Computed values

monoclinic Cu2FeCa3O6 [C2/m] by MS-B86bl (remark: doubtful: it includes the strain energy of another functional's geometry) → energy of mixing from CaCuO2 and CaFeO2 in the P4/mmm structure -41.33 meV/atom